Calculated properties

Q: What does a mean-field microkinetic model on optB88-vdW//rev-vdW-DF2 (worse than guessing on published processes) give for two-step (AB) thermal ALD of Rh on single-crystal Rh(111), A = RhCl3, B = H2 (doses: 10 Pa for 2 s then 100 Pa for 10 s, with 5 s purges) (remark: this model missed its lab check; unlimited, CVD-like growth from an endless supply of gas)?
A: The net Rh growth per cycle (300 °C) is 5.1 atoms/nm² and the net Rh growth per cycle (400 °C) is 56 atoms/nm².